Simulation summary

HSE06 run on Ga1 Li2 Sc1 Te4 (#82) (remark: doubtful: it includes the strain energy of another functional's geometry) finished: formation energy = -0.96 eV/atom
LDA run on B1 Ga1 P2 (#115) finished: formation energy = -0.19 eV/atom
LDA run on Bi1 Cu1 Ge1 (#216) finished: formation energy = 0.22 eV/atom
PET-OMat-S (machine-learned potential) run on InGaSc4N6 (Cm) finished: formation energy = -1.23 eV/atom
HSE06 run on Ca3 O1 Zn1 (#221) finished: formation energy = -1.20 eV/atom
rVV10 run on Ag2 Cl6 Te1 (#148) finished: formation energy = -0.70 eV/atom
PBEsol run on B1 Cu2 Rh4 Sc2 (#139) finished: formation energy = -0.70 eV/atom
AM05 run on Pb3 S3 Se1 Sn1 (#8) finished: formation energy = -0.48 eV/atom
PBEsol run on Li2ZnGeS2Se2 (C2) finished: formation energy = -0.82 eV/atom
TPSS run on Ge1 Ir2 Sb1 (#26) (remark: doubtful: it includes the strain energy of another functional's geometry) finished: formation energy = -0.26 eV/atom
PET-MAD-S 1.6 (machine-learned potential) run on BaMg2AgGa (I4mm) finished: formation energy = -0.31 eV/atom
MACE-MPA-0 (machine-learned potential) run on Ni1 Ru3 (#25) finished: formation energy = 0.09 eV/atom